DFT results

ωB97M-V//ωB97X-D3(BJ) gives the gas-phase dissociation InMe(SiH3)⁻ → InMe + SiH3⁻ (remark: not checked against measurements) a dissociation energy at 0 K of 1.31 eV.

ωB97M-V//ωB97X-D3(BJ) predicts that the gas-phase reaction PtBr(CO)2⁻ → PtBr(CO)⁻ + CO (remark: not checked against measurements) has a dissociation energy at 0 K of 0.57 eV.

ωB97M-V//ωB97X-D3(BJ) gives loss of OH⁺ from gaseous SiH(OH)2⁺ to leave neutral SiH(OH) (remark: not checked against measurements) a dissociation energy at 0 K of 10.06 eV.

ωB97M-V//ωB97X-D3(BJ) predicts that the gas-phase dissociation SiHFI⁻ → SiHF + I⁻ (remark: not checked against measurements) has a dissociation energy at 0 K of 1.25 eV.

ωB97M-V//ωB97X-D3(BJ) predicts that the gas-phase dissociation CoF2(OH)⁺ → CoF(OH) + F⁺ (remark: not checked against measurements; a ground state's spin is unsure) has a dissociation energy at 0 K of 8.89 eV.

ωB97M-V//ωB97X-D3(BJ) predicts that the gas-phase dissociation RuEt(CO)⁻ → Ru(CO)⁻ + C2H5 (remark: not checked against measurements; unsure, as CCSD(T) disagrees; a ground state's spin is unsure) has a dissociation energy at 0 K of 2.19 eV.

ωB97M-V//ωB97X-D3(BJ) gives the gas-phase dissociation AsH(CF3)⁺ (rearranged) → AsH + CF3⁺ (remark: not checked against measurements) a dissociation energy at 0 K of 2.72 eV.

ωB97M-V//ωB97X-D3(BJ) gives the gas-phase dissociation ScH(NHMe)2⁻ → ScH(NHMe)⁻ + NHMe (remark: not checked against measurements) a dissociation energy at 0 K of 3.60 eV.